DFT results

Task: estimate the rev-vdW-DF2 result for SiH4 adsorbed on Ni/Si-terminated NiSi(111) precovered with 1.9 ethylcyclopentadienyl groups per square nanometre (supercell area of 1.54 nm²) (remark: an adsorbed state may be short-lived).
Answer: longest Si-H bond length within the adsorbate 1.50 Å